{"compound": "aluminum nitride", "system": "Be substituting for Al (BeAl), charge 0, spin 1/2, about C3v symmetry, nucleus: Al with 4 N at 1.89 to 1.90 Å, 2.83 Å from the atom with the most spin", "method": "DD-PBE0 on HSE06 geometries", "remark": "the isotropic part lacks core polarization", "isotropic hyperfine parameter a for ²⁷Al [MHz]": 6.26, "²⁷Al anisotropic hyperfine constant b (A∥ = a + 2b) [MHz]": 0.39}
{"compound": "theta-alumina", "system": "Hf substituting for Al next to Hf substituting for Al (HfAl–HfAl), charge +1, spin 1/2, on the Al site with 6 O at a mean 1.93 Å and the Al site with 6 O at a mean 1.93 Å, about Cs symmetry, nucleus: Al with 6 O at 1.83 to 2.05 Å, 3.15 Å from the atom with the most spin", "method": "HSE06", "remark": "the isotropic part lacks core polarization", "isotropic hyperfine parameter a for ²⁷Al [MHz]": 8.15, "²⁷Al anisotropic hyperfine constant b (A∥ = a + 2b) [MHz]": 0.49}